First-principles data

[r2SCAN meta-GGA] bixbyite In2O3 (Ia-3), F on O's site next to a vacancy of In, on the In site with 6 O neighbours at a mean 2.19 Å, net spin 2 μB at charge +2 and 1 μB at charge +1 (remark: the same atoms are lower as another defect; one charge would lose its carrier to a band): ΔQ (+2/+1) = 2.03 amu^½ Å, largest atomic displacement between the +2 and +1 charge states = 0.11 Å
[detailed balance with unit sticking on optB88-vdW//rev-vdW-DF2] Ir(100) with adsorbed SiF2 (remark: the same calculation in rev-vdW-DF2 missed its lab check on binding energies): log₁₀ of the desorption rate coefficient in s⁻¹ at 200 °C = -17.6, log₁₀ of the desorption rate coefficient in s⁻¹ at 300 °C = -11.7, log₁₀ of the desorption rate coefficient in s⁻¹ at 400 °C = -7.5
[DD-PBE0 on HSE06 geometries] HfO2 (Pca21), Sc on Hf's site next to Si on Hf's site, charge 0, spin 1/2, about C1 symmetry, nucleus: Hf with 7 O at 2.01 to 2.65 Å, 2.65 Å from the atom with the most spin, mean of 2 alike (remark: a lower, rearranged state exists; the electron may be partly the host's own): spin density integrated over the atom's Voronoi cell = -0.002 electrons
[DD-PBE0 on HSE06 geometries] C-type Y2O3, Zr_Y–F_O, defect charge -1, S = 1/2, Y position (6 × O, d_avg = 2.28 Å), ~C1 point symmetry: total spin-up minus spin-down population of the F atoms = 0.00 electrons, total spin-up minus spin-down population of the O atoms = 0.37 electrons, total spin-up minus spin-down population of the Y atoms = 0.62 electrons, total spin-up minus spin-down population of the Zr atoms = 0.00 electrons
[HISS] interstitial O2 molecule in 1:4:1 amorphous In-Ga-Zn oxide (ratio In:Ga:Zn), adjacent to a void, where the charge 0 state is a triplet O2 molecule with one O bound to In (2.50 Å) and one bound to no metal (remark: a learned potential made the glass; not checked against measurements, and a related check on crystals missed; one site in one model): (0/2-) transition level below the conduction band = 1.40 eV, (0/-) acceptor level below the conduction band = 1.45 eV, (-/2-) double acceptor level below the conduction band = 1.35 eV
[HSE06 on r2SCAN+rVV10 geometries] Mg-Hf co-doped wurtzite AlN with 16.7% Mg and 16.7% Hf on the cation sites, film orientation (0001), -2% biaxial strain, single quasi-random Al32Mg8Hf8N48 supercell, lowest unconstrained path located for switching 48 formula units (remark: not checked against measurements): ferroelectric switching barrier = 64.5 meV per formula unit
[PBEsol on r2SCAN geometries] NbB2 (P6/mmm), interstitial Ge (remark: not checked against measurements; it pushes an atom of B off its site): Ge defect formation energy (reference: elemental bulk Ge) = 9.37 eV
[harmonic transition-state theory on optB88-vdW//rev-vdW-DF2] SiCl4* → SiCl3* + Cl* on Co/Si-terminated CoSi(100) with 1.3 iPr-amd per nm², 1.56 nm² cell, iPr-amd: N,N'-diisopropylacetamidinate (remark: the same calculation in rev-vdW-DF2 missed its lab check on clean surfaces' barriers; any barrier to entering the layer is left out; DFT didn't follow the whole path; may be too fast, as any rise to the separated fragments isn't counted): log10 of the reactive sticking probability at 300 °C, assuming no blocking by the layer = -2.7
[DFT-LDA] a (100) superlattice of anatase TiO2 and GeO2, 2 and 1 cation planes in turn, stress-free, space group Imma, the ideal anatase cell's axes, single domain at 0 K and fixed strain (remark: the same calculation in r2SCAN+rVV10 missed its lab check): out-of-plane εr between E = ±1 MV/cm = 29.2, field-induced out-of-plane polarization at 1 MV/cm = 2.50 μC cm⁻², volumetric energy density on charging to 1 MV cm⁻¹ perpendicular to the layer planes = 1.24 J/cm³
[transition-state theory on rev-vdW-DF2//r2SCAN+rVV10] α-cristobalite SiO2(101) with 4.9 Q3 silanols (single Si-OH) per nm², reaction O-SbBr2* + H2O → O-SbBr(OH)* + HBr (co-reactant's ligand exchange; following O-H* + SbBr3 → O-SbBr2* + HBr; the grafted Sb is bonded to one O of the surface), 1.63 nm² supercell (remark: r2SCAN+rVV10 missed its lab check on barriers; a barrierless path may exist; a lower path may exist; the products lie above the transition state): log10 of the reaction rate per free site in s⁻¹ from the gas at 1 Torr and 100 °C = -0.9, log10 of the reaction rate per free site in s⁻¹ from the gas at 1 Torr and 200 °C = -0.5, log10 of the reaction rate per free site in s⁻¹ from the gas at 1 Torr and 300 °C = -0.3, log10 of the reaction rate per free site in s⁻¹ from the gas at 1 Torr and 400 °C = -0.1, log₁₀ of the first-order rate constant for reaction from the adsorbed state, in s⁻¹, at 100 °C = 2.2, log₁₀ of the first-order rate constant for reaction from the adsorbed state, in s⁻¹, at 200 °C = 4.2
[r2SCAN meta-GGA] Ga DB (N_3 back-bonds) with added H, Si3N4 on polar GaN, near-interface, in the GaN, 0.6 Å away from interface 1 with Si3N4, gallium face (0001) (remark: one site in one model; shallow levels aren't counted; a lower structure may be missing; a form with H as a separate proton is probably lower): sole stable charge state within the GaN band gap = 0.00 e
[HSE06 on r2SCAN geometries] amorphous In-Ga-Zn oxide (In:Ga:Zn = 3:1:1), Ga atom (bonded to 4 O at 1.83 to 1.97 Å), defect-free, quenched sample 5 (remark: such values missed their lab check; a learned potential made the glass): ⁷¹Ga C_Q = 23.7 MHz